crystal, space group, system, method, remark, result
diruthenium trisilicide, No. 164, -, PET-OMat-S (machine-learned potential), -, enthalpy of formation -0.39 eV per atom
NaBrF2, No. 194, -, CAM-B3LYP+SOC, -, calculated bandgap 6.12 eV
zinc tantalum vanadium oxide ZnTaVO6, No. 1, -, PBEsol, -, low-frequency dielectric constant 11.5
Na2ScAsS4, P2/m, -, RS-DDH, -, calculated lowest direct band-gap energy E_dir 2.532 eV
WNi3 intermetallic, No. 139, -, PBEsol, -, resistivity ρ at 300 K 20.9 μΩ-cm
zirconium tin selenide ZrSnSe4, No. 10, -, LDA (VWN), doubtful: it includes the strain energy of another functional's geometry, "energy of mixing ΔE_mix (reference states: SnSe2 and ZrSe2, both in space group R-3m) 59.59 meV atom⁻¹"
In5As2Sb3, No. 119, -, PET-OMAD-S (machine-learned potential), -, "lowest zone-centre optic mode frequency (negative when imaginary) 35.84 1/cm; average lattice thermal conductivity at room temperature 7.272 W/mK; in-plane (⊥ c) lattice thermal conductivity at room temperature 8.141 W/mK; isotopically pure lattice thermal conductivity κ_pure at room temperature, averaged over x, y and z 7.290 W/mK"
NaRa2O6Br, No. 225, -, TM, -, V/N 14.5 Å³/atom
zirconium gold indium nitride Zr4AuInN2, No. 187, -, PBEsol, -, resistivity ρ at 300 K 52.5 μΩ-cm
titanium tantalum germanide TiTaGe2, No. 47, -, HSE06, without LO-TO splitting, highest-frequency Γ mode without LO–TO splitting 331 1/cm
B3As2Sb, No. 115, -, LDA, -, calculated lowest direct band-gap energy E_dir 0.769 eV
EuSb2O4I, No. 123, -, r2SCAN, -, lowest zone-centre optic mode frequency (negative when imaginary) 52.71 1/cm
Mg2Sc2Pd, I4/mmm, -, SCAN, -, N(E) within ~0.2 eV of EF 0.563 states/eV per atom
HfZrSe2Te2, No. 12, -, HSE06+D3(BJ), -, V/N 26.2 Å³/atom
indium gallium aluminum phosphide In3Ga2Al2P7, No. 119, at the lattice parameters of In3Ga2Al2As7, HSE06, -, calculated lowest direct band-gap energy E_dir 1.466 eV
barium ruthenium aluminum oxide Ba2RuAlO6, No. 225, +1.5% [110]/[001] shear strain, r²SCAN+D3(BJ)-ATM, not the ground state, magnetization M 0.30 μ_B/atom